free-standing (110) slab of polar orthorhombic (Pca21) Hf0.5Zr0.5O2 with 8 cation layers, clean 1×2 slab, polar axis along c, alternating Hf/Zr layers / r2SCAN+rVV10 (remark: not checked against measurements) / surface stress f_xx (x along the 5.06 Å cell edge, tensile > 0): -2.60 N/m / surface stress ⊥ 5.06 Å cell edge (+ tensile, − compressive): 0.72 N/m / shear surface stress abs(f_12) (axis 1 along the 5.06 Å lattice vector): 0.00 N/m
free-standing (001) slab of polar orthorhombic (Pca21) ZrO2 with 6 cation layers, polar axis: c, cell area: 27 Å², adsorbed H2O: 4 per face, H⁺ moved from positive to negative face: 1 / r2SCAN+rVV10 (remark: not checked against measurements) / surface stress f_xx (x along the 5.06 Å cell edge, tensile > 0): 0.32 N/m / surface stress ⊥ 5.06 Å cell edge (+ tensile, − compressive): -0.84 N/m / shear surface stress abs(f_12) (axis 1 along the 5.06 Å lattice vector): 0.44 N/m